Calculated properties

compound  symmetry  system  theory  result
Ga4ZnCdO8  F-43m  under uniaxial strain of +1% in the [001] direction  GFN1-xTB (tight binding)  energy relative to the unstrained cell 0.192 meV/atom; uniaxial stress, positive in tension 0.531 GPa
Ga2NP  Pm  (100) in-plane biaxial strain of +2%, no out-of-plane cell relaxation  DFT-PBEsol  energy relative to the unstrained cell 10.35 meV/atom; mean in-plane stress, positive in tension 5.217 GPa
ZnHgTe2  P-4m2  under uniaxial strain of -1.5% in the [110] direction  Stillinger-Weber (force field)  energy relative to the unstrained cell 0.771 meV/atom; uniaxial stress, positive in tension -0.526 GPa
hexagonal La2O3  P-3m1  +1% uniaxial strain along [0001]  DFT-PBE  energy relative to the unstrained cell 0.381 meV/atom; uniaxial stress, positive in tension 0.914 GPa